Simulation summary

trigonal ordered Cd0.875Hg0.125Te (P3m1, trigonal) / PBEsol / elastic Debye temperature 154.6 K
orthorhombic BaPb3Se4 (barium lead selenide) (Cmmm, orthorhombic) / PBEsol / elastic Debye temperature 197.2 K